Calculations on Y3AlO6 (space group #148) with HSE06 yield a calculated least direct gap of 6.41 eV, a calculated band gap with spin-orbit coupling of 6.40 eV, a density of 4.99 g/cm³ and an energy above competing phases of 55 meV/atom.
Calculations on C2O (space group #63) with HSE06 yield a calculated least direct gap of 3.03 eV.